aqueous [Al(SO4)(H2O)5]⁺ ion, octahedral, singlet, ligand bound by 1 sulfuryl O; ligand, in any protonation state: sulfate by ωB97M-V/SMD//B3LYP-D4 with no outer waters → Wiberg bond order from Al to the ligand's sulfuryl O 0.48, lowest Wiberg index between aluminum and an aqua ligand 0.36, largest Al–water Wiberg bond order 0.38